First-principles data

## aqueous [Sr(NH2OH)(H2O)7]²⁺, dodecahedral, singlet, ligand bound by 1 amine N, protonated at O on N; ligand, in any protonation state: hydroxylamine
ωB97M-V/SMD//B3LYP-D4 with no outer waters results
Wiberg bond order from Sr to the ligand's amine N: 0.06
lowest Wiberg bond order from Sr to water: 0.04
highest Wiberg bond order from Sr to water: 0.05